DFT results

Q: What does r²SCAN+rVV10 give for the reaction In(CH3)3(g) → In(CH3)2* + CH3* (dissociative adsorption) at the two atoms of one dimer (bare Si and bare Si) on otherwise H-covered Si(001)-2×1 (2.36 nm² cell) (remark: its k-points omit Γ, so the gap may be too wide)?
A: The highest occupied level of the slab relative to the vacuum level before the reaction is -5.15 eV and the E_LUMO − E_vac of the slab before reaction is -3.98 eV.

Task: estimate the ωB97M-V/SMD//B3LYP-D4 result for the reaction of water with Si(SiH3)3-Br (a cluster model for silicon previously etched with a halogen) that breaks the Si-Br bond in aqueous solution (6 additional explicit water molecules, pure water, associative mechanism) (remark: this method missed its lab check; no saddle was found, so a constrained structure stands in for it).
Answer: relative Gibbs energy of TS1 (Si-O formation, 25 °C, separated reactants taken as zero) 25.6 kJ mol⁻¹

Task: estimate the DD-PBE0 on HSE06 geometries result for Ga on Mg's site next to Li on Mg's site in MgO (Fm-3m) (charge +1, spin 1/2, about Cs symmetry, nucleus: O with 6 Mg at 2.07 to 2.13 Å, 2.94 Å from the atom with the most spin, mean of 2 alike) (remark: HSE06, which gave the structure, may spread the hole too far).
Answer: isotropic ¹⁷O hyperfine constant A_iso -1.76 MHz, uniaxial hyperfine constant b of the oxygen-17 nucleus (A∥ = a + 2b) -4.21 MHz, ¹⁷O NQCC -0.63 MHz and atomic spin population (Voronoi partitioning) 0.022 electrons

Q: What does DD-PBE0 on r²SCAN geometries give for amorphous La2Si2O7 with one added Ag atom (q = 0 e, averaged over the simulation cells) (remark: not checked against measurements; a learned potential made the glass)?
A: The migration barrier over 10 Å from the lowest-energy site is 1.92 eV.

Task: estimate the RPBE on rescaled rev-vdW-DF2 geometries result for out-diffusion of S toward the Al-terminated γ-TiAl(110) surface (indices of the four-atom cell, 1.5 S atoms/nm², from its most stable site 2.15 to 5 Å deep to that up to 2.15 Å deep) (remark: not checked against measurements; metastable, as a structure with a displaced host atom lies lower).
Answer: E_a (overall, without ZPE) 1.70 eV

Q: What does r²SCAN-D4//ωB97X-D3(BJ) give for the reactant complex of the gas-phase ligand exchange GaH(CH3)2 + BH3 → GaH2(CH3) + BH2CH3 (singlet) (remark: not checked against measurements)?
A: The ΔH_298 with respect to the isolated reactants is -163.4 kJ mol⁻¹.

Q: What does r²SCAN+rVV10 give for Au on 1L 1T-HfS2 (one adsorbed atom) (remark: this method missed its lab check on barriers; may depend on the cell and k-mesh)?
A: The E_d (hopping, easiest direction) is 0.152 eV.

Task: estimate the r²SCAN+rVV10 result for (001)-oriented tetragonal P4mm BaTiO3 sandwiched between SrO-terminated SrRuO3(001) (bottom) and Al(001) (top), with the electrodes shorted (thickness 17 cation planes, TiO2 ending, SrRuO3 (cubic perovskite) and Al (fcc) strained to fit the film, abrupt monodomain, downward polarization, plane 1 at the top interface) (remark: not checked against measurements; an electrode reconstructed).
Answer: out-of-plane polar cation–anion displacement in cation layer 1 0.26 angstrom, out-of-plane polar cation–anion displacement in cation layer 2 0.19 angstrom, out-of-plane polar cation–anion displacement in cation layer 3 0.19 angstrom, out-of-plane polar cation–anion displacement in cation layer 4 0.16 angstrom, out-of-plane polar cation–anion displacement in cation layer 5 0.17 angstrom and out-of-plane polar cation–anion displacement in cation layer 6 0.15 angstrom

Q: What does r²SCAN give for a nearest-neighbor O_As–Ga_As pair in GaAs (gallium(III) arsenide) (charge -1, atom: O with 3 Ga at 2.01 to 2.03 Å, part of the defect)?
A: The net Bader charge on O in the ground state is -1.17 e.

Task: estimate the rev-vdW-DF2 result for Ru(dmpd) adsorbed on Ru(10-15) precovered with 13.3 O per nm² (1.35 nm² cell, dmpd: 2,4-dimethylpentadienyl) (remark: the search may have missed a lower arrangement of the layer).
Answer: net QTAIM charge on the adsorbate 1.19 e, change in work function due to adsorption -1.64 eV and ω_max of the adsorbate (harmonic) 3128 cm-1

Task: estimate the r²SCAN result for a Ga atom (bonded to 4 O; 3.18 Å from the defect) at an O vacancy (charge +2; the missing O was bonded to 1 In and 2 Ga; nearest metals Ga at 1.8 Å, In at 2.1 Å, Ga at 2.6 Å, Ga at 3.2 Å and In at 3.3 Å) in In-Ga-O in the amorphous phase (In:Ga at. ratio 1:2) (remark: such values missed their lab check; a learned potential made the glass; includes a lasting rearrangement of the glass).
Answer: ⁷¹Ga QCC (C_Q) -7.6 MHz and electric-field-gradient (EFG) asymmetry η 0.88

Task: estimate the HSE06 at r²SCAN's lattice result for a nearest-neighbor Ti_In–Si_In pair in bixbyite indium(III) oxide (defect charge +2, C1 point symmetry).
Answer: ⟨d(Si–O)⟩ over 4 O neighbors of the defect Si 1.687 angstrom

Q: What does r²SCAN+rVV10//rev-vdW-DF2 give for gaseous Hf2(thd)2(OiPr)6 in the saturated vapor over solid Hf2(thd)2(OiPr)6 (molecular crystal, space group P-1, 1 formula unit per primitive cell, an ordered model of a disordered crystal) (remark: the same calculation in rev-vdW-DF2 missed its lab check on differences between like compounds; melting and decomposition are ignored; a very soft mode may overstate the entropy and pressure)?
A: The molar fraction at a saturation vapour pressure of 1 Torr is 0.61.

Q: What does r²SCAN give for a Zn atom (bonded to 4 O and 1 H; to 4 O without the defect; 1.77 Å from the defect) at an O vacancy holding one H (charge -1; as H on metal; the missing O was bonded to 1 Ga and 3 Zn; nearest metals Ga at 1.7 Å, Zn at 1.8 Å, Zn at 2.3 Å, Zn at 2.6 Å and Zn at 3.1 Å) in Ga-Zn-O in the amorphous phase (Ga:Zn at. ratio 1:5) (remark: such values missed their lab check; a learned potential made the glass; it may ionize in a larger cell; metals trap two of the electrons, and in HSE06 such forms are almost never as stable as charge +1; the sign means little, as η is near 1)?
A: The nuclear quadrupole coupling constant C_Q of ⁶⁷Zn is -23.6 MHz and the electric-field-gradient (EFG) asymmetry η is 0.94.

Q: What does harmonic transition-state theory on rev-vdW-DF2 give for CH3CH2I* dissociation to CH3CHI* + H* on Cl/Rh(111) with 6.0 Cl atoms/nm² (periodic surface cell of 1.01 square nanometres) (remark: this method missed its lab check on clean surfaces' barriers)?
A: The decadic logarithm of the forward rate coefficient in s⁻¹ at 200 °C is 3.4, the decadic logarithm of the forward rate coefficient in s⁻¹ at 300 °C is 4.9, the decadic logarithm of the forward rate coefficient in s⁻¹ at 400 °C is 6.0 and the common logarithm of the rate constant of the back reaction in s⁻¹ per site, at 300 °C and unit coverages is 7.7.

Q: What does LC-ωPBE-D3(BJ)/SMD//B3LYP-D4 give for aqueous-phase H3PO4 attack cleaving the B–O linkage of a BF2-OSi(OH)3 cluster representing borosilicate glass (associative pathway, 3 additional explicit waters, etchant concentration 1 mol/L) (remark: this method missed its lab check; the change with temperature is unreliable; rough, as its top isn't a saddle)?
A: The log₁₀(k_TST/s⁻¹) per bond (80 °C, [etchant] = 1 M) is 0.8.